DFT results

When CH2N adsorbed on Al/Ir-terminated IrAl(110) is calculated with rev-vdW-DF2 (remark: this method missed its lab check), the formation energy referenced to gas-phase CH4, NH3 and H2 is 1.04 eV. We ran HISS on O interstitial in amorphous In-Ga-Zn-O (In:Ga:Zn = 2:1:1) (at a site where it rests at charge 0 as a peroxide ion, with O bonded to In at 2.25 Å, In at 2.34 Å, and O bonded to In at 2.23 Å, In at 2.29 Å, In at 2.30 Å, Fermi level at the conduction band minimum, against ½O2) (remark: a learned potential made the glass; not checked against measurements, and a related check on crystals missed; a single hole may be bound too weakly; one site in one model; a lower form of another sort isn't counted) and found that its formation energy at charge -1 is 0.02 eV. We ran r2SCAN on the F_O defect in a-In-Ga-Zn-O with a cation ratio of In:Ga:Zn = 1:2:1 (O site, pre-defect bonds 1.84/1.87 Å to Ga and 2.33 Å to Zn, E_F = E_C, vs. ½F2 and ½O2) (remark: a learned potential made the glass; not checked against measurements; one site in one model; in a larger cell the conduction band may take its electrons; includes a lasting rearrangement of the glass) and found that its formation energy at charge -1 is 0.46 eV. We ran r2SCAN on the N_O defect in a-In-Ga-Zn-O with a cation ratio of In:Ga:Zn = 2:2:1 (where the host O had bonds of 1.89 Å to Ga and 2.08 and 2.09 Å to In, Fermi level at the bottom of the conduction band, with respect to 1/2 N2 and 1/2 O2) (remark: a learned potential made the glass; not checked against measurements, and a related check on crystals missed; a single hole may be bound too weakly; one site in one model) and found that its formation energy at charge 0 is 4.51 eV. We ran RPBE//rev-vdW-DF2 on cyclo-CH2CH2CHCHCH adsorbed on Cu(111) (remark: the same calculation in rev-vdW-DF2 missed its lab check) and found that its E_f (vs. CH4(g), H2(g)) is 6.83 eV. When CHCHCHCHC adsorbed on Si-terminated tetragonal MoSi2(112) is calculated with RPBE//rev-vdW-DF2 (remark: the same calculation in rev-vdW-DF2 missed its lab check; the surface itself rearranges), the E_f (vs. CH4(g), H2(g)) is 6.78 eV. We ran HSE06 on the oxygen vacancy near the interface between nitrided SiO2 and the polar faces of 4H-SiC (5.5 Å into the amorphous SiO2 from interface 1, the Si face, (0001), of 4H-SiC against nitrided SiO2, at a site bonded to 2 Si, Fermi level at the VBM of 4H-SiC, against O2 molecules) (remark: one site in one model; not converged with the cell's size; not checked against measurements) and found that its formation energy of the defect with charge q = +2 is 5.32 eV and its formation energy of the defect with charge q = +1 is 6.32 eV. We ran r2SCAN+rVV10//rev-vdW-DF2 on CNH2 adsorbed on the Si-terminated Mo3Si(110) surface (remark: the same calculation in rev-vdW-DF2 missed its lab check) and found that its formation energy referenced to gas-phase CH4, NH3 and H2 is 1.73 eV. We ran HISS on a substitutional nitrogen impurity (N_O) in an amorphous oxide of In and Zn in the atomic ratio 2:1 (at an O site originally bonded to Zn at 1.87 Å, In at 2.04 Å, Zn at 2.05 Å, Fermi level at the conduction band minimum, against ½N2 and ½O2) (remark: a learned potential made the glass; not checked against measurements, and a related check on crystals missed; a single hole may be bound too weakly; one site in one model) and found that its formation energy at charge 0 is 4.54 eV. We ran RPBE//rev-vdW-DF2 on Ti(CH3)Cp adsorbed on Al-terminated Al3Ti(110) (remark: the same calculation in rev-vdW-DF2 missed its lab check) and found that its formation energy w.r.t. Ti(s) + CH4(g) + H2(g) is 6.22 eV. We ran HSE06 (relaxed in HSE06) on F occupying the oxygen site in underdense a-InGaZnO4 (ρ = 4.75 g cm⁻³) (O site, pre-defect bonds 1.83/1.85 Å to Ga and 1.90 Å to Zn, E_F = E_C, vs. ½F2 and ½O2) (remark: a learned potential made the glass; not checked against measurements; one site in one model) and found that its formation energy at charge +1 is -0.49 eV and its formation energy at charge -1 is 0.18 eV. When Co(tmeda) adsorbed on Si-terminated CoSi2(111) (tmeda: tetramethylethylenediamine) is calculated with r2SCAN+rVV10//rev-vdW-DF2 (remark: the same calculation in rev-vdW-DF2 missed its lab check), the formation energy referenced to solid Co and gas-phase CH4, NH3 and H2 is 4.39 eV. When cyclo-C(CF3)CHC(CF3)OSiHO adsorbed on Ir(211) is calculated with rev-vdW-DF2 (remark: this method missed its lab check), the ΔE_form against gas-phase HF, CH4, H2O, SiH4 and H2 is 4.86 eV. We ran RPBE//rev-vdW-DF2 on SiN(CH3)2 adsorbed on Si-terminated NbSi2(10-12) (remark: the same calculation in rev-vdW-DF2 missed its lab check) and found that its ΔE_form (ref. CH4(g), NH3(g), SiH4(g), H2(g)) is 1.41 eV. We ran r2SCAN on O_i point defect near the interface of a-HfO2 on a-In3GaZn2O8 (5.9 Å into the amorphous HfO2 from interface 1, bonded to 2 Hf + 1 O at charge +2, bonded to 3 Hf at charge -2, Fermi level at the VBM of amorphous In3GaZn2O8, against O2 molecules) (remark: one site in one model; not checked against measurements) and found that its formation energy of the defect with charge q = +1 is 2.67 eV, its formation energy of the defect with charge q = 0 is 0.48 eV and its formation energy of the defect with charge q = -1 is 1.17 eV. When cyclo-CCHCH(O)CH2CH2CH adsorbed on Ru(0001) is calculated with rev-vdW-DF2 (remark: this method missed its lab check), the formation energy referenced to gas-phase H2O, CH4 and H2 is 4.95 eV.